At the hybrid DFT (HSE06) level, the (001) surface of TlI3 [Pnma] (14.4 Å film) shows an electron affinity of 4.12 eV.